Calculated properties

monoclinic Mg3CrN4 in C2/m by GGA-PBEsol => mean atomic volume 11.5 Å³ per atom
tetragonal Ti4IrRh in P4/mmm by GGA-PBEsol => mean atomic volume 14.9 Å³ per atom
monoclinic IrInO4 in P2_1/c by GGA-PBEsol => mean atomic volume 11.8 Å³ per atom
tetragonal Li4NpO5 in I4/m by GGA-PBEsol => mean atomic volume 9.7 Å³ per atom
tetragonal MoWPt6Cu4 in I4/mmm by GGA-PBEsol => mean atomic volume 13.8 Å³ per atom
Fe5PtPd4 in P4/mmm by PET-OMat-S (machine-learned potential) => mean atomic volume 13.8 Å³ per atom
cubic VIrAl2 in Fm-3m by MACE-MPA-0 (machine-learned potential) => mean atomic volume 13.7 Å³ per atom
monoclinic Mg2Ir3Zn6 in C2/m by r2SCAN+SOC => mean atomic volume 14.2 Å³ per atom
monoclinic Al2Si2O7 in C2/m by DFT-LDA => mean atomic volume 9.5 Å³ per atom
orthorhombic Hf3TiTa4Si4 in Amm2 by PET-OMAD-S (machine-learned potential) => mean atomic volume 17.2 Å³ per atom
tetragonal Nb3ON2 in P4/mmm by SOGGA => mean atomic volume 12.3 Å³ per atom
tetragonal Ti2MoNi in P4/mmm by MS-PBEl => mean atomic volume 14.6 Å³ per atom
hexagonal MgRuAs in P-62m by PET-MAD-S 1.6 (machine-learned potential) => mean atomic volume 15.6 Å³ per atom
YMnC2 in P63/mmc by PET-OMat-S (machine-learned potential) => mean atomic volume 11.7 Å³ per atom
Sn2GeZnO4 in Pm by SCAN+rVV10 => mean atomic volume 16.8 Å³ per atom
triclinic Li4Ta7Nb5O32 in P1 by vdW-DF-cx => mean atomic volume 11.4 Å³ per atom